| Crystal | Space group | Case | Method | Remark | Result |
|---|---|---|---|---|---|
| YAG (YAG) | Ia-3d | Ti-for-Al substitution (TiAl), 16a site, CN = 6 (O), d_avg = 1.92 Å | DD-RSH-CAM | this method missed its lab check on levels | spectral width of the emission at T = 300 K (h⁺ capture, initial q = 0) 0.79 eV |
| (101) face of alpha-cristobalite SiO2 carrying 4.9 hydroxyls per square nanometre as single silanols | - | surface O atom (bonded to H and Si, and to Hf of the adsorbate; donating an H bond to O; level with the adsorbate-free surface's top heavy atom) beside the adsorbed product of the step O-HfBr3* + H2S → O-HfBr2(SH)* + HBr (earlier: HfBr4 binds at O-H and loses Br as HBr), θ = 0.61 nm⁻² | HSE06 ΔSCF on r2SCAN+rVV10 geometries | its lab check passed, but had no case like this; the product may have lower forms | O 1s BE (vs. E_vac of the adsorbate-free surface, one-point calibration to experiment) 539.44 eV; ΔEB(O 1s) relative to the substrate line 1.49 eV |
| isolated neutral In–Te atom pair | - | lowest state found, φ defined by V(r) = (Z_1Z_2e²/4πε_0r)φ(r) | scalar-relativistic r2SCAN | not checked against measurements | ratio of the interatomic potential to the unscreened nuclear Coulomb repulsion at 0.35 Å 0.0895; ratio of the interatomic potential to the unscreened nuclear Coulomb repulsion at 0.4 Å 0.0713; ratio of the interatomic potential to the unscreened nuclear Coulomb repulsion at 0.45 Å 0.0583; ratio of the interatomic potential to the unscreened nuclear Coulomb repulsion at 0.5 Å 0.0481; ratio of the interatomic potential to the unscreened nuclear Coulomb repulsion at 0.6 Å 0.0328; ratio of the interatomic potential to the unscreened nuclear Coulomb repulsion at 0.7 Å 0.0223 |
| the reaction NiCp(NO)* → Ni(Cp)* + NO* on Al/Ni-terminated NiAl(110) | - | - | optB88-vdW//rev-vdW-DF2 | the same calculation in rev-vdW-DF2 missed its lab check | activation energy (Ea) relative to the adsorbed reactant state 0.61 eV; ETS relative to the gas-phase reactant -1.62 eV |
| B6 Ca3 Rh8 | Fmmm | r2SCAN-optimized geometry with lattice parameters a < b < c | HSE06 | - | G/A (ballistic) across (001) 0.269 ×10¹⁵ S/m²; G/A (ballistic) across (100) 0.325 ×10¹⁵ S/m²; G/A (ballistic) across (010) 0.262 ×10¹⁵ S/m²; G/A (ballistic) across (110) 0.313 ×10¹⁵ S/m²; G/A (ballistic) across (101) 0.323 ×10¹⁵ S/m²; G/A (ballistic) across (011) 0.282 ×10¹⁵ S/m² |
| clean (111) surface of copper | - | reaction [C5HF6O2]* + HfCl4 → Cl* + [C5HF6O2]HfCl3* at a full inhibitor layer of hexafluoroacetylacetone (enol) (bound by Hhfac → C5HO2F6* + ½ H2; 2.7 per nm²), 1.48 nm² of surface per supercell | optB88-vdW//r2SCAN+rVV10 | not checked against measurements; a higher saddle may lie on the way; the top may be a constrained point on the way into the layer | transition-state energy relative to the separated reactants 0.08 eV |
| atomic I adsorbed on Ni-terminated δ-Ni2Si(100) (axes b < a < c) | - | - | RPBE//rev-vdW-DF2 | the same calculation in rev-vdW-DF2 missed its lab check on binding energies | adsorption Gibbs free energy ΔG_ads(T, p) at T = 200 °C and p = 10 Pa, harmonic approximation -1.53 eV; adsorption Gibbs free energy ΔG_ads(T, p) at T = 300 °C and p = 10 Pa, harmonic approximation -1.33 eV; adsorption Gibbs free energy ΔG_ads(T, p) at T = 400 °C and p = 10 Pa, harmonic approximation -1.12 eV |
| reaction Co(SiCl3)(CO)2(g) + e⁻ → Co(CO)2(g) + SiCl3⁻(g) | - | - | r2SCAN-D4//ωB97X-D3(BJ) | not checked against measurements; the double hybrid and the other functionals disagree; a ground state's spin is unsure | thermodynamic threshold (T = 0 K) -0.62 eV |
| gas-phase reaction GaH2(OtBu) → GaH2(OH) + Me2C=CH2 | - | - | PBE0-D3(BJ) | - | modulus of the imaginary harmonic frequency of the transition structure 1683 cm⁻¹; d(C-H) of the breaking bond in the transition state 1.317 Å; d(O-C) of the breaking bond in the transition state 2.030 Å; r‡(O···H), forming 1.313 Å |
| amorphous In-Ga oxide (In:Ga = 3:1) | - | O atom (bonded to 3 In at 2.03 to 2.07 Å), defect-free, quenched sample 3 | r2SCAN with semicore states | such values missed their lab check; a learned potential made the glass | electric quadrupole coupling constant C_Q of the O-17 nucleus 5.70 MHz |
| surface-mediated loss of the CH3CH(CH2)NC(CH3)NCH(CH3)CH3 ligand, Cu(CH3CH(CH2)NC(CH3)NCH(CH3)CH3)* → Cu* + CH3CH(CH2)NC(CH3)NCH(CH3)CH3*, on Al-terminated θ-CuAl2(001) | - | - | optB88-vdW//rev-vdW-DF2 | this method puts whole depositions too far uphill; the surface itself rearranges | reaction energy relative to isolated adsorbed species, without coadsorbate interactions -0.15 eV |
| amorphous SiOCN with 11% H (modelled as Si40O40N18C10H14) | - | reaction Si-C + NH3 → Si-NH2 + H-C of one molecule with one Si-C bond, at the bond with the lowest transition state found | rev-vdW-DF2 on r2SCAN+rVV10 geometries | barely checked against measurements; the glass is a bond-switching model; probably about 0.2 eV too low, to judge by coupled cluster on molecules; includes the molecule's move from another atom, where it may react more easily | barrier height from the molecule's lowest-energy configuration adjacent to the bond 0.78 eV |